* B3P2Bi [P3m1]: DFT-LDA (remark: doubtful: it includes the strain energy of another functional's geometry) formation energy 0.20 eV atom⁻¹
* In6AsP2Sb3 [C2/m]: DFT (PBEsol) formation energy -0.01 eV atom⁻¹
* Ba4Te3O [Pm-3m]: DFT (r2SCAN) formation energy -1.96 eV atom⁻¹
* SrNbNiAs2 [I-4m2, #119]: hybrid DFT (HSE06) formation energy -0.78 eV atom⁻¹
* BaGaSb [P3m1, #156]: DFT-LDA formation energy -0.73 eV atom⁻¹
* SrCaCdTeO6 [Cm]: hybrid DFT (HSE06) formation energy -1.97 eV atom⁻¹
* W2Mo3N5 [P-6m2, #187]: PET-MAD-S 1.6 (machine-learned potential) formation energy -0.35 eV atom⁻¹
* In2Ga3P2Bi3 [R3m]: TM (remark: doubtful: it includes the strain energy of another functional's geometry) formation energy 0.08 eV atom⁻¹
* ScTiSnN [P6_3mc, #186]: MACE-MPA-0 (machine-learned potential) formation energy -1.22 eV atom⁻¹
* SrPtZn [P6_3/mmc, #194]: DFT (r2SCAN) formation energy -0.78 eV atom⁻¹
* Ba3As6N8O6 [P-3, #147]: DFT (PBEsol) formation energy -0.87 eV atom⁻¹
* BaIr2Ni [R3m, #160]: DFT-LDA (remark: doubtful: it includes the strain energy of another functional's geometry) formation energy -0.04 eV atom⁻¹